[HSE06] HfSiO4 (I41/amd), Si on Hf's site next to interstitial H, charge 0, spin 1/2, about C1 symmetry, nucleus: Si with 3 O at 1.68 to 1.74 Å, part of the defect and with the most spin (remark: this charge is never the stable one): site spin magnetisation (Voronoi-cell integration) = 0.556 electrons, local s-channel spin population (PAW-sphere projection) = 0.216 electrons, integrated p spin density inside the atomic PAW sphere = 0.165 electrons, N_d↑ − N_d↓ in the atom's PAW sphere = 0.008 electrons
[DD-PBE0 on HSE06 geometries] monoclinic HfO2, strontium–tin complex (Sr_Hf–Sn_Hf), charge -1, spin 1/2, about C1 symmetry, nucleus: Sr with 7 O at 2.27 to 2.52 Å, part of the defect, 4.45 Å from the atom with the most spin (remark: this charge is never the stable one): site spin magnetisation (Voronoi-cell integration) = 0.012 electrons